Calculated properties

Q: What does r2SCAN meta-GGA give for orthorhombic copper tantalum sulfide (CuTaS₃) (No. 62)?
A: The lattice vibrational free energy at 50 K is 41 meV/atom, the lattice vibrational free energy at 100 K is 38 meV/atom, the lattice vibrational free energy at 200 K is 23 meV/atom, the lattice vibrational free energy at 298 K is -2 meV/atom, the lattice vibrational free energy at 600 K is -119 meV/atom and the lattice vibrational free energy at 1000 K is -333 meV/atom.

Q: What does r2SCAN meta-GGA give for Sc6Ni7Al16 (Fm-3m)?
A: The lattice vibrational free energy at 50 K is 44 meV/atom, the lattice vibrational free energy at 100 K is 43 meV/atom, the lattice vibrational free energy at 200 K is 31 meV/atom, the lattice vibrational free energy at 298 K is 10 meV/atom, the lattice vibrational free energy at 600 K is -96 meV/atom and the lattice vibrational free energy at 1000 K is -294 meV/atom.

Q: What does r2SCAN meta-GGA give for monoclinic yttrium carbide (Y₄C₇) (No. 14)?
A: The lattice vibrational free energy at 50 K is 84 meV/atom, the lattice vibrational free energy at 100 K is 82 meV/atom, the lattice vibrational free energy at 200 K is 73 meV/atom, the lattice vibrational free energy at 298 K is 57 meV/atom, the lattice vibrational free energy at 600 K is -26 meV/atom and the lattice vibrational free energy at 1000 K is -189 meV/atom.

Task: estimate the r2SCAN meta-GGA result for Bi2Mg4O9 (P-3c1).
Answer: lattice vibrational free energy at 50 K 68 meV/atom, lattice vibrational free energy at 100 K 67 meV/atom, lattice vibrational free energy at 200 K 59 meV/atom, lattice vibrational free energy at 298 K 45 meV/atom, lattice vibrational free energy at 600 K -34 meV/atom and lattice vibrational free energy at 1000 K -196 meV/atom

Task: estimate the r2SCAN meta-GGA result for Na5ReO6 (C2/m).
Answer: lattice vibrational free energy at 50 K 61 meV/atom, lattice vibrational free energy at 100 K 59 meV/atom, lattice vibrational free energy at 200 K 50 meV/atom, lattice vibrational free energy at 298 K 33 meV/atom, lattice vibrational free energy at 600 K -58 meV/atom and lattice vibrational free energy at 1000 K -234 meV/atom

Q: What does r2SCAN meta-GGA give for rhombohedral ordered Mg₀.₇₅Zn₀.₂₅O (No. 166)?
A: The lattice vibrational free energy at 50 K is 68 meV/atom, the lattice vibrational free energy at 100 K is 68 meV/atom, the lattice vibrational free energy at 200 K is 62 meV/atom, the lattice vibrational free energy at 298 K is 49 meV/atom, the lattice vibrational free energy at 600 K is -26 meV/atom and the lattice vibrational free energy at 1000 K is -181 meV/atom.

Task: estimate the r2SCAN meta-GGA result for kesterite-type copper zinc tin selenide.
Answer: lattice vibrational free energy at 50 K 25 meV/atom, lattice vibrational free energy at 100 K 20 meV/atom, lattice vibrational free energy at 200 K -3 meV/atom, lattice vibrational free energy at 298 K -38 meV/atom, lattice vibrational free energy at 600 K -187 meV/atom and lattice vibrational free energy at 1000 K -445 meV/atom

Task: estimate the r2SCAN+U result for tetragonal nickel aluminum chromium oxide (NiAlCrO₄) (No. 76).
Answer: lattice vibrational free energy at 50 K 79 meV/atom, lattice vibrational free energy at 100 K 79 meV/atom, lattice vibrational free energy at 200 K 73 meV/atom, lattice vibrational free energy at 298 K 62 meV/atom, lattice vibrational free energy at 600 K -6 meV/atom and lattice vibrational free energy at 1000 K -150 meV/atom

Q: What does r2SCAN meta-GGA give for orthorhombic BaNaP₃O₉ (No. 19)?
A: The lattice vibrational free energy at 50 K is 91 meV/atom, the lattice vibrational free energy at 100 K is 89 meV/atom, the lattice vibrational free energy at 200 K is 79 meV/atom, the lattice vibrational free energy at 298 K is 63 meV/atom, the lattice vibrational free energy at 600 K is -18 meV/atom and the lattice vibrational free energy at 1000 K is -175 meV/atom.

Q: What does r2SCAN meta-GGA give for cubic spinel zinc indate?
A: The lattice vibrational free energy at 50 K is 59 meV/atom, the lattice vibrational free energy at 100 K is 58 meV/atom, the lattice vibrational free energy at 200 K is 48 meV/atom, the lattice vibrational free energy at 298 K is 30 meV/atom, the lattice vibrational free energy at 600 K is -62 meV/atom and the lattice vibrational free energy at 1000 K is -240 meV/atom.

Task: estimate the r2SCAN meta-GGA result for NaSr4B3N6 (Im-3m).
Answer: lattice vibrational free energy at 50 K 79 meV/atom, lattice vibrational free energy at 100 K 77 meV/atom, lattice vibrational free energy at 200 K 66 meV/atom, lattice vibrational free energy at 298 K 46 meV/atom, lattice vibrational free energy at 600 K -47 meV/atom and lattice vibrational free energy at 1000 K -225 meV/atom

Q: What does r2SCAN+rVV10 give for trigonal AlSiAsS (No. 156)?
A: The lattice vibrational free energy at 50 K is 49 meV/atom, the lattice vibrational free energy at 100 K is 47 meV/atom, the lattice vibrational free energy at 200 K is 34 meV/atom, the lattice vibrational free energy at 298 K is 13 meV/atom, the lattice vibrational free energy at 600 K is -93 meV/atom and the lattice vibrational free energy at 1000 K is -291 meV/atom.

Task: estimate the r2SCAN meta-GGA result for tetragonal Ga₂GeS (No. 122).
Answer: lattice vibrational free energy at 50 K 35 meV/atom, lattice vibrational free energy at 100 K 31 meV/atom, lattice vibrational free energy at 200 K 13 meV/atom, lattice vibrational free energy at 298 K -15 meV/atom, lattice vibrational free energy at 600 K -143 meV/atom and lattice vibrational free energy at 1000 K -373 meV/atom

Task: estimate the r2SCAN meta-GGA result for Ca2HoTaO6 (P21/c).
Answer: lattice vibrational free energy at 50 K 59 meV/atom, lattice vibrational free energy at 100 K 58 meV/atom, lattice vibrational free energy at 200 K 47 meV/atom, lattice vibrational free energy at 298 K 29 meV/atom, lattice vibrational free energy at 600 K -65 meV/atom and lattice vibrational free energy at 1000 K -246 meV/atom

Q: What does r2SCAN meta-GGA give for tetragonal tantalum(IV) oxide (No. 88)?
A: The lattice vibrational free energy at 50 K is 65 meV/atom, the lattice vibrational free energy at 100 K is 64 meV/atom, the lattice vibrational free energy at 200 K is 54 meV/atom, the lattice vibrational free energy at 298 K is 37 meV/atom, the lattice vibrational free energy at 600 K is -51 meV/atom and the lattice vibrational free energy at 1000 K is -223 meV/atom.

Task: estimate the r2SCAN+U result for trigonal strontium iron ruthenium oxide (SrFeRuO₆) (No. 149).
Answer: lattice vibrational free energy at 50 K 68 meV/atom, lattice vibrational free energy at 100 K 67 meV/atom, lattice vibrational free energy at 200 K 58 meV/atom, lattice vibrational free energy at 298 K 42 meV/atom, lattice vibrational free energy at 600 K -43 meV/atom and lattice vibrational free energy at 1000 K -210 meV/atom

Q: What does r2SCAN+rVV10 give for monoclinic Ba₆TeSe₂S₃ (No. 12)?
A: The lattice vibrational free energy at 50 K is 20 meV/atom, the lattice vibrational free energy at 100 K is 13 meV/atom, the lattice vibrational free energy at 200 K is -14 meV/atom, the lattice vibrational free energy at 298 K is -54 meV/atom, the lattice vibrational free energy at 600 K is -218 meV/atom and the lattice vibrational free energy at 1000 K is -496 meV/atom.

Task: estimate the r2SCAN+U result for SrNi4O8 (R-3m).
Answer: lattice vibrational free energy at 50 K 77 meV/atom, lattice vibrational free energy at 100 K 76 meV/atom, lattice vibrational free energy at 200 K 70 meV/atom, lattice vibrational free energy at 298 K 58 meV/atom, lattice vibrational free energy at 600 K -14 meV/atom and lattice vibrational free energy at 1000 K -164 meV/atom

Q: What does r2SCAN meta-GGA give for orthorhombic cobalt monoboride (No. 62)?
A: The lattice vibrational free energy at 50 K is 78 meV/atom, the lattice vibrational free energy at 100 K is 77 meV/atom, the lattice vibrational free energy at 200 K is 71 meV/atom, the lattice vibrational free energy at 298 K is 59 meV/atom, the lattice vibrational free energy at 600 K is -11 meV/atom and the lattice vibrational free energy at 1000 K is -159 meV/atom.

Q: What does r2SCAN meta-GGA give for monoclinic barium tantalum nitride (Ba₂TaN₃) (No. 15)?
A: The lattice vibrational free energy at 50 K is 51 meV/atom, the lattice vibrational free energy at 100 K is 47 meV/atom, the lattice vibrational free energy at 200 K is 30 meV/atom, the lattice vibrational free energy at 298 K is 4 meV/atom, the lattice vibrational free energy at 600 K is -114 meV/atom and the lattice vibrational free energy at 1000 K is -328 meV/atom.

Q: What does r2SCAN meta-GGA give for monoclinic cesium scandium sulfide (CsSc₅S₈) (No. 12)?
A: The lattice vibrational free energy at 50 K is 39 meV/atom, the lattice vibrational free energy at 100 K is 37 meV/atom, the lattice vibrational free energy at 200 K is 22 meV/atom, the lattice vibrational free energy at 298 K is -3 meV/atom, the lattice vibrational free energy at 600 K is -121 meV/atom and the lattice vibrational free energy at 1000 K is -336 meV/atom.

Q: What does r2SCAN meta-GGA give for orthorhombic palladium(II) selenite (No. 62)?
A: The lattice vibrational free energy at 50 K is 66 meV/atom, the lattice vibrational free energy at 100 K is 64 meV/atom, the lattice vibrational free energy at 200 K is 53 meV/atom, the lattice vibrational free energy at 298 K is 34 meV/atom, the lattice vibrational free energy at 600 K is -59 meV/atom and the lattice vibrational free energy at 1000 K is -237 meV/atom.

Q: What does r2SCAN+rVV10 give for orthorhombic copper indium ditelluride (No. 31)?
A: The lattice vibrational free energy at 50 K is 20 meV/atom, the lattice vibrational free energy at 100 K is 12 meV/atom, the lattice vibrational free energy at 200 K is -16 meV/atom, the lattice vibrational free energy at 298 K is -57 meV/atom, the lattice vibrational free energy at 600 K is -225 meV/atom and the lattice vibrational free energy at 1000 K is -507 meV/atom.

Q: What does r2SCAN+rVV10 give for monoclinic zirconium trisulphide (No. 11)?
A: The lattice vibrational free energy at 50 K is 44 meV/atom, the lattice vibrational free energy at 100 K is 42 meV/atom, the lattice vibrational free energy at 200 K is 29 meV/atom, the lattice vibrational free energy at 298 K is 6 meV/atom, the lattice vibrational free energy at 600 K is -103 meV/atom and the lattice vibrational free energy at 1000 K is -307 meV/atom.

Task: estimate the r2SCAN meta-GGA result for HoSeF (Pnma).
Answer: lattice vibrational free energy at 50 K 33 meV/atom, lattice vibrational free energy at 100 K 29 meV/atom, lattice vibrational free energy at 200 K 9 meV/atom, lattice vibrational free energy at 298 K -21 meV/atom, lattice vibrational free energy at 600 K -156 meV/atom and lattice vibrational free energy at 1000 K -393 meV/atom

Task: estimate the r2SCAN meta-GGA result for orthorhombic caesium aluminium hydride.
Answer: lattice vibrational free energy at 50 K 125 meV/atom, lattice vibrational free energy at 100 K 121 meV/atom, lattice vibrational free energy at 200 K 107 meV/atom, lattice vibrational free energy at 298 K 87 meV/atom, lattice vibrational free energy at 600 K -2 meV/atom and lattice vibrational free energy at 1000 K -165 meV/atom

Q: What does r2SCAN meta-GGA give for triclinic ordered NiGe₀.₁₂₅Si₀.₈₇₅ (No. 2)?
A: The lattice vibrational free energy at 50 K is 47 meV/atom, the lattice vibrational free energy at 100 K is 45 meV/atom, the lattice vibrational free energy at 200 K is 35 meV/atom, the lattice vibrational free energy at 298 K is 15 meV/atom, the lattice vibrational free energy at 600 K is -87 meV/atom and the lattice vibrational free energy at 1000 K is -280 meV/atom.

Q: What does r2SCAN+rVV10 give for rhombohedral zirconium disulphide (No. 166)?
A: The lattice vibrational free energy at 50 K is 40 meV/atom, the lattice vibrational free energy at 100 K is 38 meV/atom, the lattice vibrational free energy at 200 K is 23 meV/atom, the lattice vibrational free energy at 298 K is -1 meV/atom, the lattice vibrational free energy at 600 K is -116 meV/atom and the lattice vibrational free energy at 1000 K is -328 meV/atom.

Task: estimate the r2SCAN meta-GGA result for spinel cadmium selenochromite.
Answer: lattice vibrational free energy at 50 K 31 meV/atom, lattice vibrational free energy at 100 K 27 meV/atom, lattice vibrational free energy at 200 K 8 meV/atom, lattice vibrational free energy at 298 K -22 meV/atom, lattice vibrational free energy at 600 K -156 meV/atom and lattice vibrational free energy at 1000 K -393 meV/atom

Q: What does r2SCAN meta-GGA give for SrZr4(AsO4)6 (R-3)?
A: The lattice vibrational free energy at 50 K is 74 meV/atom, the lattice vibrational free energy at 100 K is 72 meV/atom, the lattice vibrational free energy at 200 K is 61 meV/atom, the lattice vibrational free energy at 298 K is 43 meV/atom, the lattice vibrational free energy at 600 K is -46 meV/atom and the lattice vibrational free energy at 1000 K is -218 meV/atom.

Task: estimate the r2SCAN meta-GGA result for tetragonal lithium nickel phosphide (LiNi₂P₂) (No. 139).
Answer: lattice vibrational free energy at 50 K 46 meV/atom, lattice vibrational free energy at 100 K 44 meV/atom, lattice vibrational free energy at 200 K 33 meV/atom, lattice vibrational free energy at 298 K 12 meV/atom, lattice vibrational free energy at 600 K -92 meV/atom and lattice vibrational free energy at 1000 K -289 meV/atom

Task: estimate the r2SCAN+rVV10 result for monoclinic Mg₃TeSe₂ (No. 9).
Answer: lattice vibrational free energy at 50 K 33 meV/atom, lattice vibrational free energy at 100 K 28 meV/atom, lattice vibrational free energy at 200 K 8 meV/atom, lattice vibrational free energy at 298 K -22 meV/atom, lattice vibrational free energy at 600 K -157 meV/atom and lattice vibrational free energy at 1000 K -396 meV/atom